Calculated properties

Formula, Case, Method, Remark, Migration barrier over 10 Å from the lowest-energy site [eV]
an extra Rh atom in hydrogenated amorphous silicon carbonitride (SiCN:H) with 21% H, "charge +1, mean over cells", HSE06 on r2SCAN geometries, "not checked against measurements; the glass is a bond-switching model; the guest binds to a flaw of the glass in some cells; may be too low, as a lower state was found", 3.41
amorphous Al2O3 with one added Ta atom, "in charge state 0, mean value across supercells", HSE06 on r2SCAN geometries, not checked against measurements; a learned potential made the glass; an electronic state is unsure; a lower path may be missing, 4.71
amorphous InGaZnO4 with one added Pd atom, "in charge state +2, mean value across supercells", r2SCAN, not checked against measurements; a learned potential made the glass; a saddle is unconfirmed; a lower path may be missing, 2.95
amorphous HfO2 with one added Ag atom, "in charge state 0, mean value across supercells", DD-PBE0 on r2SCAN geometries, "not checked against measurements; a learned potential made the glass; a lower path may be missing; charge or spin leaves the guest in some cells; may be too low, as a lower state was found", 2.87
amorphous La2O3 with one added Co atom, "in charge state +1, mean value across supercells", PBEsol on r2SCAN geometries, "not checked against measurements; a learned potential made the glass; the glass settles at the lowest site, which raises the barrier; a lower path may be missing", 2.45
amorphous CaMgSi2O6 with one added Mg atom, "in charge state +2, mean value across supercells", DD-PBE0 on r2SCAN geometries, not checked against measurements; a learned potential made the glass; a lower path may be missing, 2.25